First-principles data

Ti–V_O pair (threefold O site) in HfO2 at Δμ(O) = −3.7 eV / HSE06 hybrid DFT (remark: Fermi level 2 eV below the conduction edge) / formation energy: 1.95 eV